Simulation summary

DD-r²SCANH with spin-orbit coupling predicts that CsAlO2 [Fd-3m] has a DD-r2SCANH minimum direct gap minus fundamental gap of 0.00 eV.